Simulation summary

Sc4VFe3O12 in #2
functional: PBEsol
magnetic moment: 0.10 μB/atom

K2IrO4 in #12
functional: r²SCAN
magnetic moment: 0.14 μB/atom

TiMnRhCo(1 1 0) in #216, film 4.2 angstroms in thickness
functional: BEEF-vdW
magnetic moment: 1.05 μB/atom

MgMnGe(1 0 0) in #129, film 5.7 angstroms in thickness
functional: LDA
magnetic moment: 0.88 μB/atom

LiTbSe2(11-20) in #166, film 6.0 angstroms in thickness
functional: PBEsol
magnetic moment: 1.50 μB/atom

CoNi2Zn(10-10) in #166, film 4.3 angstroms in thickness
functional: PBEsol
magnetic moment: 0.68 μB/atom

Fe2Ir3(0001) in #166, film 10.6 angstroms in thickness
functional: r²SCAN
magnetic moment: 1.62 μB/atom

CoCu in #51
functional: PBEsol
magnetic moment: 0.81 μB/atom